Simulation summary

Crystal, Symmetry, System, Method, Remark, Density of states N(E) averaged over approximately EF ± 0.2 eV [states/eV per atom]
SrAg5, F-43m, at 1 GPa, DFT-LDA, doubtful, 0.502